Computed values

Q: What does vdW-DF give for orthorhombic cobalt nickel boride (CoNiB) (space group Fmmm, No. 69)?
A: The density of states within about 0.2 eV of the Fermi level is 0.797 states/eV per atom, the spin polarisation near the Fermi level is -17.61 % and the largest spin moment on one atom is 0.606 μB.

Task: estimate the PW91 result for the (110) face of cubic CoAuCuIn intermetallic (space group F-43m, No. 216) (4.3 Å slab).
Answer: density of states within about 0.2 eV of the Fermi level 1.127 states/eV per atom

Q: What does PBE give for the (100) face of monoclinic CoCu intermetallic (space group C2/m, No. 12) (8.2 Å slab)?
A: The density of states within about 0.2 eV of the Fermi level is 0.896 states/eV per atom, the spin polarisation near the Fermi level is -63.09 % and the largest spin moment on one atom is 1.710 μB.

Task: estimate the r2SCAN+SOC result for cubic Th (space group Fm-3m, No. 225).
Answer: density of states within about 0.2 eV of the Fermi level 1.145 states/eV per atom and mean Fermi velocity 6.418 10⁵ m/s

Task: estimate the PBEsol result for a (11-20)-oriented slab of SrLa intermetallic (with a thickness of about 12 Å).
Answer: density of states within about 0.2 eV of the Fermi level 1.916 states/eV per atom

Task: estimate the r2SCAN result for the (110) surface of Mg2ZnPd (space group Fm-3m) (9.1 Å film).
Answer: density of states within about 0.2 eV of the Fermi level 0.476 states/eV per atom

Task: estimate the PBEsol result for a (11-20)-oriented slab of Bi (~14 Å thick, outermost Bi replaced by Sn).
Answer: density of states within about 0.2 eV of the Fermi level 0.482 states/eV per atom

Q: What does PBE give for alpha-Ta?
A: The density of states within about 0.2 eV of the Fermi level is 1.304 states/eV per atom and the mean Fermi velocity is 6.115 10⁵ m/s.

Task: estimate the PBEsol result for the (11-20) face of WC-type TaN (5.9 Å slab).
Answer: density of states within about 0.2 eV of the Fermi level 0.558 states/eV per atom

Q: What does PBEsol give for the (010) face of orthorhombic RhCo<sub>2</sub> intermetallic (space group Immm, No. 71) (5.4 Å slab)?
A: The density of states within about 0.2 eV of the Fermi level is 1.837 states/eV per atom, the spin polarisation near the Fermi level is -64.20 % and the largest spin moment on one atom is 1.930 μB.

Task: estimate the PBE result for a (0001)-oriented slab of Li (~10 Å thick, outermost Li replaced by Ag).
Answer: density of states within about 0.2 eV of the Fermi level 0.359 states/eV per atom

Q: What does vdW-DF-cx give for a (110)-oriented slab of FePt intermetallic (with a thickness of about 8 Å)?
A: The density of states within about 0.2 eV of the Fermi level is 1.116 states/eV per atom, the spin polarisation near the Fermi level is -54.81 % and the largest spin moment on one atom is 3.182 μB.

Q: What does optB88-vdW give for hexagonal titanium sulfide (TiS) (space group P-6m2, No. 187) (remark: doubtful)?
A: The density of states within about 0.2 eV of the Fermi level is 0.214 states/eV per atom.

Q: What does LDA give for hexagonal ordered Ta<sub>0.5</sub>Nb<sub>0.5</sub>N (space group P-6m2, No. 187) (remark: doubtful)?
A: The density of states within about 0.2 eV of the Fermi level is 0.074 states/eV per atom.

Task: estimate the PBE result for a nanosheet of monoclinic SbNbSe<sub>4</sub> (space group P2/m, No. 10) (2L).
Answer: density of states within about 0.2 eV of the Fermi level 0.192 states/eV per atom

Q: What does PBEsol give for the (001) surface of Cu5Al (space group P2/m) (19.0 Å film)?
A: The density of states within about 0.2 eV of the Fermi level is 0.294 states/eV per atom.